Co2RhSc3Ge3 [Amm2] | GGA-PBEsol | min. optical phonon freq. at Γ (imag. as negative) 81.33 cm⁻¹
Cu2NiRh [I-4m2] | PET-OMat-S (machine-learned potential) | min. optical phonon freq. at Γ (imag. as negative) 161.4 cm⁻¹
Ti2NbRu3 [P4/mmm] | SevenNet-l3i5 (machine-learned potential) | min. optical phonon freq. at Γ (imag. as negative) 30.48 cm⁻¹
BiZrSc [P4/nmm] | GGA-PBEsol | min. optical phonon freq. at Γ (imag. as negative) 63.64 cm⁻¹
PbLiCsSe2 [C2/m] | GGA-PBEsol | min. optical phonon freq. at Γ (imag. as negative) 28.23 cm⁻¹
In2B2As3Sb [Cm] | MACE-MPA-0 (machine-learned potential) (remark: doubtful: it relaxed to a cell whose proportions differ from the given one's by over 8%) | min. optical phonon freq. at Γ (imag. as negative) 36.81 cm⁻¹
Sn2Al3RuSc3 [P-62m] | SevenNet-l3i5 (machine-learned potential) | min. optical phonon freq. at Γ (imag. as negative) 97.35 cm⁻¹
Cr4Mo2V3 [P-3m1] | MACE-MPA-0 (machine-learned potential) | min. optical phonon freq. at Γ (imag. as negative) 143.8 cm⁻¹
Al2CuAg2 [R3m] | SevenNet-l3i5 (machine-learned potential) | min. optical phonon freq. at Γ (imag. as negative) 49.25 cm⁻¹
Al2CS [I-42d] | GGA-PBEsol | min. optical phonon freq. at Γ (imag. as negative) 183.6 cm⁻¹
VCr2Mn [I4/mmm] | PET-OMat-S (machine-learned potential) | min. optical phonon freq. at Γ (imag. as negative) 178.1 cm⁻¹
Nb2TaC3 [P4/nmm] | PET-OMAD-S (machine-learned potential) | min. optical phonon freq. at Γ (imag. as negative) 76.03 cm⁻¹
ordered Ta0.5Nb0.5W [P4/mmm] | GGA-PBEsol | min. optical phonon freq. at Γ (imag. as negative) 117.9 cm⁻¹
Pd2Sc2Ge3 [Cmcm] | GGA-PBEsol | min. optical phonon freq. at Γ (imag. as negative) 51.47 cm⁻¹
Mo4Nb5 [P-3m1] | GGA-PBEsol | min. optical phonon freq. at Γ (imag. as negative) 128.5 cm⁻¹
Co3TaTi2 [Imma] | EAM (force field) | min. optical phonon freq. at Γ (imag. as negative) 89.46 cm⁻¹